Simulation summary

Compound; Space group; System; Functional; Remark; Result
La4SiO8; Pnma; Cr on La's site, site 4c at 0.01 0.25 0.01; r²SCAN with HSE06 band edges; -; "unpaired electron number in the q = +3 state 0.00; unpaired electron number in the q = +2 state 1; unpaired electron number in the q = +1 state 2; unpaired electron number in the q = 0 state 3; unpaired electron number in the q = -1 state 4"
Hf3Ni4Bi4; I-42m; N on Bi's site, site 4c at 0 0.5 0; r²SCAN with HSE06 band edges; further charges may be stable; "unpaired electron number in the q = -1 state 1; unpaired electron number in the q = -2 state 0.00"
BaY2O4; Pnma; interstitial O; r²SCAN with HSE06 band edges; further charges may be stable; "unpaired electron number in the q = 0 state 0.00; unpaired electron number in the q = -1 state 1; unpaired electron number in the q = -2 state 0.00"
GaPoBr; P2_1/c; Po_{i} defect; r²SCAN+rVV10 with HSE06 band edges; further charges may be stable; "unpaired electron number in the q = +2 state 0.00; unpaired electron number in the q = 0 state 0.00; unpaired electron number in the q = -1 state 1; unpaired electron number in the q = -2 state 0.00"
NaRbS; P4/nmm; P_{S} defect; r²SCAN+rVV10 with HSE06 band edges; -; "unpaired electron number in the q = +2 state 1; unpaired electron number in the q = +1 state 2; unpaired electron number in the q = 0 state 1; unpaired electron number in the q = -1 state 0.00"
trirutile-type lithium hexafluorogermanate; -; S_{F} defect, Wyckoff position 8j (0.31, 0.31, 0.35); r²SCAN with HSE06 band edges; further charges may be stable; "unpaired electron number in the q = +3 state 0.00; unpaired electron number in the q = +2 state 1; unpaired electron number in the q = +1 state 0.00; unpaired electron number in the q = 0 state 1; unpaired electron number in the q = -1 state 0.00"
SnCdF6; R-3; O_{F} defect; r²SCAN with HSE06 band edges; -; "unpaired electron number in the q = +1 state 2; unpaired electron number in the q = 0 state 1; unpaired electron number in the q = -1 state 0.00"
zircon-type yttrium vanadate; -; Mg_{Y} defect; r²SCAN with HSE06 band edges; -; "unpaired electron number in the q = +1 state 0.00; unpaired electron number in the q = 0 state 1; unpaired electron number in the q = -1 state 0.00"